{"formula": "ScAl2 intermetallic", "sg": "Cmmm", "case": "(010) surface plane", "xc": "DFT (r2SCAN)", "surface energy [J/m2]": 1.17}
{"formula": "Cu2CdSiSe3S", "sg": "Pmn21", "case": "(010) surface plane", "xc": "DFT (r2SCAN)", "surface energy [J/m2]": 0.19}
{"formula": "scandium tungsten silicide ScWSi", "sg": "P-62m", "case": "(10-10) surface plane", "xc": "DFT (LDA)", "surface energy [J/m2]": 2.34}
{"formula": "ZnCN2", "sg": "R-3m", "case": "(11-20) surface plane", "xc": "DFT (r2SCAN)", "surface energy [J/m2]": 0.52}
{"formula": "Sc4Ti3O12", "sg": "P-1", "case": "(10-4) surface", "xc": "DFT (r2SCAN)", "surface energy [J/m2]": 0.90}
{"formula": "PaPt2Al intermetallic", "sg": "P63/mmc", "case": "(11-20) surface plane", "xc": "DFT (r2SCAN)", "surface energy [J/m2]": 1.80}
{"formula": "lanthanum indium germanide La3In4Ge", "sg": "I4/mcm", "case": "(112) surface plane", "xc": "r2SCAN+rVV10", "surface energy [J/m2]": 1.04}
{"formula": "Ba2GeAs2", "sg": "P21/c", "case": "(001) surface", "xc": "DFT (r2SCAN)", "surface energy [J/m2]": 0.51}
{"formula": "barium lutetium oxide Ba3Lu4O9", "sg": "R32", "case": "(01-12) surface plane", "xc": "r2SCAN+rVV10", "remark": "perhaps lowered by a distortion", "surface energy [J/m2]": 1.11}
{"formula": "tin selenide Sn5Se7", "sg": "P21/m", "case": "(10-2) surface plane", "xc": "DFT (r2SCAN)", "surface energy [J/m2]": 0.07}
{"formula": "pyrochlore Sc2Ge2O7", "case": "(100) surface plane", "xc": "DFT (r2SCAN)", "remark": "perhaps lowered by a distortion", "surface energy [J/m2]": 2.08}
{"formula": "Cu2GeSe2S", "sg": "Cmc21", "case": "(010) surface plane", "xc": "r2SCAN+rVV10", "surface energy [J/m2]": 0.46}
{"formula": "WMo intermetallic", "sg": "Fd-3m", "case": "(221) surface plane", "xc": "DFT (r2SCAN)", "surface energy [J/m2]": 3.47}
{"formula": "calcium indium sulfide CaIn2S4", "sg": "Imma", "case": "(211) surface plane", "xc": "DFT (r2SCAN)", "surface energy [J/m2]": 0.45}
{"formula": "Cu2Ga2SeS3", "sg": "C2", "case": "(001) surface plane", "xc": "r2SCAN+rVV10", "surface energy [J/m2]": 0.70}
{"formula": "Sc12Al11SbN24", "sg": "Pm", "case": "(10-1) surface plane", "xc": "DFT (r2SCAN)", "remark": "may be polar", "surface energy [J/m2]": 1.74}